Calculated properties

missing oxygen atom in the amorphous InGaZnO₄ network, site-averaged value / DD-PBE0 (remark: a learned potential made the glass; not checked against measurements) / minimum single-hop barrier for vacancy migration, q = +2: 0.67 eV